First-principles data

compound; case; theory; remark; result
wurtzite AlN with 8.33% Mg and 8.33% Hf on the cation sublattice; (0001) film, ε_xx = ε_yy = -2%, single SQS cell (Al40Mg4Hf4N48), lowest unconstrained switching pathway found, 48 f.u. switched; HSE06 on r²SCAN+rVV10 geometries; -; calculated VBM–CBM gap (at the transition state) 3.72 eV
ZrO2 (Pca2₁); (011) film, ε_biax = -2%, homogeneous ferroelectric switching with a tetragonal intermediate structure; HSE06 on r²SCAN+rVV10 geometries; -; calculated VBM–CBM gap (at the transition state) 5.75 eV
bilayer of GaSe-type Ga2SSe (Se-Ga-Ga-S from the bottom) on GaSe in AbbA CbbC stacking; site order bottom to top, uppercase = anion, coherently strained layers; HSE06 on r²SCAN+rVV10 geometries; not checked against measurements; calculated VBM–CBM gap 2.57 eV
tetragonal (P42/nmc) HfO2 with S on 6.25% of the anion sites; stress-free, Hf32O60S4 cell; DFT-HSE06; "not checked against measurements; the tetragonal cell is distorted, and is tetragonal only on average"; calculated VBM–CBM gap (counting any defect levels) 4.46 eV
antipolar orthorhombic (Pbca) HfO2 with Gd on 12.5% of the cation sites and compensating vacancies on 3.12% of the O sites; clamped to the polar phase's (001) plane at -2% biaxial strain, in its own lowest orientation, one quasi-random Hf28Gd4O62 cell; HSE06 on r²SCAN+rVV10 geometries; "not checked against measurements; 4f levels left out"; calculated VBM–CBM gap (counting any defect levels) 5.45 eV
rock-salt AlN co-doped with 4.17 at.% In and 4.17 at.% La (cation basis); cell and ions relaxed to zero stress, single Al44In2La2N48 SQS cell; DFT (LDA); the same calculation in HSE06 missed its lab check; calculated VBM–CBM gap (counting any defect levels) 3.61 eV
wurtzite Al0.67Sc0.33N with Zn on 4.17% of the cation sites and O on 4.17% of the anion sites; stress-free, one quasi-random Al30Sc16Zn2N46O2 cell, lowest unconstrained path found for polarization reversal in 48 formula units; HSE06 on r²SCAN+rVV10 geometries; -; calculated VBM–CBM gap (at the transition state) 4.08 eV
B4 ZnO with 8.33% S occupancy of the anion site; Zn48O44S4 cell relaxed to zero stress, spatially uniform P reversal passing through the layered hexagonal configuration; HSE06 on r²SCAN+rVV10 geometries; -; calculated VBM–CBM gap (at the transition state) 2.50 eV